First-principles data

When the Hf_Si-O_i associate in quartz (SiO2) (No. 154) (charge state 0) is calculated with DFT-r2SCAN (remark: such values missed their lab check), the initial-state O 1s core-level shift ΔEB with respect to the perfect crystal for the atom at 1.0 Å from the defect centre is 1.61 eV, the initial-state O 1s core-level shift ΔEB with respect to the perfect crystal for the atom at 1.6 Å from the defect centre is 2.42 eV, the initial-state O 1s core-level shift ΔEB with respect to the perfect crystal for the atom at 2.2 Å from the defect centre is -0.46 eV, the initial-state Si 2p core-level shift ΔEB with respect to the perfect crystal for the atom at 2.6 Å from the defect centre is 0.45 eV, the initial-state O 1s BE shift vs. the perfect crystal (avg. of 2 atoms, 2.6 Å from defect center) is -0.32 eV and the initial-state O 1s BE shift vs. pristine bulk (one atom at 2.9 Å from the defect center, lower-valued of 2 distinct environments there) is -0.09 eV. When a Zn atom (bonded to 5 O; to 4 O without the defect; 3.43 Å from the defect) at an O vacancy holding one H (charge -1; as H on metal; the missing O was bonded to 2 In and 2 Zn; nearest metals Zn at 1.6 Å, Zn at 2.2 Å, In at 2.3 Å, In at 2.6 Å and Zn at 3.1 Å) in InGaZnO4 (amorphous) is calculated with HSE06 on r2SCAN geometries (remark: such values missed their lab check; a learned potential made the glass; it may ionize in a larger cell; metals trap two of the electrons, and in HSE06 such forms are almost never as stable as charge +1; includes a lasting rearrangement of the glass), the ⁶⁷Zn quadrupole coupling constant (C_Q) is 24.6 MHz. When the bond-breaking step CH3CH2OH* → CH3CHOH* + H* on fluorine-precovered molybdenum (110), 10.7 F nm⁻² (surface cell area 1.12 nm²) is calculated with harmonic transition-state theory on rev-vdW-DF2 (remark: this method missed its lab check on clean surfaces' barriers; the layer rearranges into a higher form than its reference, and a lower one may exist; the layer has a lower arrangement that the search missed; the barrier may be too high, as the path starts above the reactants' lowest state), the lg(k_rev/s⁻¹) at 300 °C, site-normalised, unit coverages is 4.6.